Computed values

According to DFT-LDA, ordered Mg₀.₈₇₅Cd₀.₁₂₅O [R3̄m] has a calculated band gap of 2.5 eV.